chalcopyrite-ordered GaSb0.5As0.5 by r²SCAN → magnetic moment per atom 0.00 Bohr magnetons per atom